L12 Pd3Fe | PBE | magnetization M 1.05 μB/atom [experiment: saturation moment per atom 0.975 μB (Cu3Au type (L1_2))]
gallium antimonide, thin (110)-oriented layer, ca. 9 Å thick, outermost antimony exchanged for arsenic | PBEsol | E_vac − E_VBM 4.75 eV
monoclinic Ga4Al4P3As5 in Pm, No. 6, neutral point defect V(Ga) (site 4 of 4), cell size N_atoms = 32 | PBEsol | mean outward relaxation of the nearest neighbours around the defect -0.170 Å | maximum atomic displacement in the host lattice 0.294 Å
monoclinic Al4InP3Sb2 in Cm, No. 8 | HSE06 (remark: doubtful: it includes the strain energy of another functional's geometry) | ΔH_mix relative to In5P3Sb2 (Cm) and Al5P3Sb2 (Cm) 10.30 meV per atom
indium nitride, (11-20) surface plane, t_film = 8.8 Å | HSE06 | computed minimum vertical band gap 1.231 eV [experiment: bulk InN (P63mc): band gap 0.7 eV (approximate)]
hexagonal diamond silicon, (0001) surface plane, hydrogen-terminated film, 15.9 Å thick | PBE | surface energy referenced to the bulk and molecular H2 0.105 J m⁻²
orthorhombic Ga2Al3P3As2 in Imm2, No. 44, neutral point defect Ga(As), cell size N_atoms = 30 | MS2 (remark: doubtful: the moment doesn't fit the electron count, so bands are partly filled on this k-mesh) | total magnetization of the cell 1.667 μB | largest single-site spin moment (m_max) 0.214 μB
hexagonal manganese bismuth in P63/mmc, No. 194, (10-10) surface plane, t_film = 3.7 Å | WC | magnetization M 1.80 μB/atom
tetragonal In3Sb2P in I-4m2, No. 119 | PBE (remark: doubtful) | C44 24.78 GPa | ν_VRH 0.326 | HV (empirical estimate) 2.503 GPa | aggregate compressional wave velocity VP 3.518 km s⁻¹ | transverse elastic wave velocity in the polycrystal 1.787 km s⁻¹ | Debye temperature derived from elastic moduli 185.9 K
rhombohedral BiSbSe2Te in R3m, No. 160, isolated sheet, 2 layers thick | HSE06 (remark: doubtful) | E_vac − E_VBM 5.85 eV
monoclinic TiNbAl6 in C2/m, No. 12 | PET-OMAD-S (machine-learned potential) | B0 107 GPa
trigonal PbCdSnTe3 in P3m1, No. 156, (11-20) surface plane, t_film = 4.4 Å | r2SCAN | computed electronic band gap 1.21 eV
trigonal Sn3Ge4Si5 in P3m1, No. 156, point defect Ga(Sn) (next to 3 Si and 1 Sn), x_Ga = 16.7% | PBEsol | unit-cell parameter a 4.034 Å | unit cell dimension c 20.29 Å | ⟨d⟩ from the doped site to its 4 NNs 2.498 Å | volume change per atom -1.781 %
orthorhombic ordered Ge0.5Si0.5O2 in Cmmm, No. 65, point defect Al(Si), 1/8 substitution | PBEsol (remark: doubtful: it includes the strain energy of another functional's geometry) | substitution energy 0.88 eV
RbLaS2 in R-3m, neutral Rb vacancy, 28-atom cell | PBEsol (remark: doubtful: the moment doesn't fit the electron count, so bands are partly filled on this k-mesh) | total magnetization of the cell 0.815 μB | largest single-site spin moment (m_max) 0.069 μB
cubic LiRuGa2 in Fm-3m, No. 225, (110) surface plane, t_film = 8.6 Å | r2SCAN (remark: doubtful: it includes the strain energy of another functional's geometry) | surface formation energy 1.07 J m⁻²
rhombohedral TlGaSeTe in R3m, No. 160, isolated sheet, 2 layers thick | SCAN (remark: doubtful) | E_vac − E_VBM 4.21 eV
PbSb2O6-type SrSb2O6 in P-31m, neutral O vacancy, 27-atom cell, from the pure elements | MACE-MPA-0 (machine-learned potential) | defect formation enthalpy ΔHf 4.29 eV
MnP-type nickel germanide, (010) surface plane, t_film = 3.5 Å | PBEsol | near-Fermi-level density of states (DOS, window half-width ≈ 0.4 eV) 0.630 states/eV per atom
monoclinic CoNiBr4 in C2/m, No. 12, isolated sheet, 1-layer | rev-vdW-DF2 | average nearest-neighbor distance 2.536 Å | separation of the outermost nuclei along the surface normal 2.897 Å | unit-cell parameter a 3.605 Å | cell length b 6.356 Å
trigonal potassium oxide in P-3, No. 147 | PBE+D3(BJ) | electron band mass 0.36 m_e
Ag2HfWS6 in R3, neutral Hf-on-Ag antisite (6-fold site), 30-atom cell, from the pure elements | PBE | defect formation enthalpy ΔHf -4.28 eV
B1 barium selenide, (110) surface plane, t_film = 18.9 Å | r2SCAN | E_vac − E_VBM 4.05 eV [experiment: BaSe (cubic, Fm-3m): ionisation energy 4.7 eV (298 K, photoelectric threshold)]
tetragonal thorium digermanide in I41/amd, No. 141, (110) surface plane, t_film = 5.7 Å | r2SCAN | near-Fermi-level density of states (DOS, window half-width ≈ 0.2 eV) 0.506 states/eV per atom